The neutral point defect Ge$_\text{Si}$ in GeSiN$_2$O (Cm) (30-atom cell, from the pure elements) was studied in PBE (remark: doubtful: it includes the strain energy of another functional's geometry), where its E$_f$ equals 2.82 eV.

An ultrathin sheet of HfSeTe (P3m1) (4 layers) was studied in PBE (remark: doubtful), where its WF equals 4.83 eV.